amorphous In2O3, In atom (bonded to 6 O; 3.41 Å from the defect) at interstitial H (charge -1; as H on metal; nearest metals In at 1.9 Å, In at 2.0 Å, In at 2.9 Å, In at 3.3 Å and In at 3.4 Å) | r2SCAN meta-GGA (remark: not checked against measurements; a learned potential made the glass; the structure isn't a minimum in HSE06; usually not the lowest form at this charge; without the cell's charged background, about 0.2 eV higher per unit of positive charge; with the core hole its sign may differ) | In 1s binding energy shift without final-state effects, relative to the In average in the defect-free film 0.20 eV | initial-state In 1s core-level shift (CLS) from the same atom's binding energy in the pristine structure -0.12 eV